Calculated properties

YRuBeB (Pna21) | r²SCAN | net magnetic moment μ: 0.00 μB/atom